Computed values

Formula & System & Method & Remark & Adsorption energy of the intact molecule, negative when bound [eV] \\
\hline
amorphous Si₃N₄ with 4.3 NH₂ and 4.3 NH per 100 Å² of surface & (cyclopentadienyl)tris(dimethylamido)hafnium adsorbed on a full inhibitor layer of 2,2,6,6-tetramethyl-3,5-heptanedione (enol) (bound by Hthd + NH2* → C11H19O2* + NH3; 1.7 per nm²), cell footprint 1.16 nm² & r2SCAN+rVV10 & not checked against measurements; one patch of a glass that a learned potential made; the slab has a lower form & -0.74 \\
hydroxylated monoclinic ZrO₂(-111) with 4.5 bridging OH nm⁻² & bis(ethylcyclopentadienyl)ruthenium adsorbed on a full inhibitor layer of butylphosphonic acid (bound by BuPO3H2 + OH* → PC4H10O3* + H2O; 4.5 per nm²), less one molecule per cell,, cell footprint 1.33 nm² & r2SCAN+rVV10 & not checked against measurements; the reference layer relaxed to a lower form & -0.97 \\
pristine W(110) & (cyclopentadienyl)tris(dimethylamido)zirconium adsorbed, cell footprint 1.13 nm² & optB88-vdW//r2SCAN+rVV10 & not checked against measurements; crowded by its periodic images; the adsorbed molecule has a nearly broken bond & -3.39 \\
amorphous SiO2 with 4.1 OH per nm² & pentakis(dimethylamido)tantalum adsorbed on a full inhibitor layer of acetic acid (bound by AcOH + OH* → C2H3O2* + H2O; 3.4 per nm²), less one molecule per cell,, 1.45 nm² cell & optB88-vdW//r2SCAN+rVV10 & not checked against measurements; one patch of a glass that a learned potential made; the slab has a lower form & -1.13 \\
amorphous Ta2O5 with 4.7 OH per nm² & MoO2Cl2 adsorbed on a full inhibitor layer of butylphosphonic acid (bound by BuPO3H2 + OH* → PC4H10O3* + H2O; 4.7 per nm²), less one molecule per cell,, 1.27 nm² cell & ωB97M-V//r2SCAN+rVV10 & not checked against measurements; one patch of a glass that a learned potential made; the reference layer relaxed to a lower form; the slab has a lower form & -1.30 \\
bare Ru(0001) & bis(ethylcyclopentadienyl)ruthenium adsorbed on a full inhibitor layer of benzotriazole (bound by benzotriazole → C6H5N3*; 1.9 per nm²), 1.57 nm² cell & optB88-vdW//r2SCAN+rVV10 & not checked against measurements & -1.22 \\
non-crystalline Al₂O₃ with 7.2 surface OH groups per square nanometer & butyl(dimethylamino)dimethylsilane adsorbed, cell footprint 2.22 nm² & rev-vdW-DF2//r2SCAN+rVV10 & not checked against measurements; one patch of a glass that a learned potential made; the slab has a lower form & -1.25 \\
TiN(100) (clean surface) & bis(tert-butylimido)bis(dimethylamido)molybdenum adsorbed on a full inhibitor layer of butanethiol (bound by BuSH → C4H9S* + ½ H2; 5.6 per nm²), cell footprint 1.78 nm² & optB88-vdW//r2SCAN+rVV10 & not checked against measurements; the reference layer relaxed to a lower form & -0.82 \\
pristine Mo(110) & acetic acid adsorbed, cell footprint 1.12 nm² & rev-vdW-DF2//r2SCAN+rVV10 & this method missed its lab check on desorption; the adsorbed molecule has a nearly broken bond & -1.69 \\
amorphous HfO2 with 6.7 OH per nm² & dimethylbis(methylcyclopentadienyl)hafnium adsorbed on a full inhibitor layer of bis(dimethylamino)dimethylsilane (bound by SiMe2(NMe2)2 + H* → SiC4H12N* + C2H7N; 1.7 per nm²), less one molecule per cell,, 1.19 nm² cell & rev-vdW-DF2//r2SCAN+rVV10 & not checked against measurements; one patch of a glass that a learned potential made & -1.15 \\
amorphous WO₃ with an OH density of 4.1 nm⁻², as a model of native W oxide & bis(2,4-dimethylpentadienyl)ruthenium adsorbed, cell footprint 1.46 nm² & r2SCAN+rVV10 & not checked against measurements; one patch of a glass that a learned potential made & -1.21 \\
bare Co(0001) & acetylacetone (enol) adsorbed, 0.84 nm² cell & r2SCAN+rVV10 & - & -1.35 \\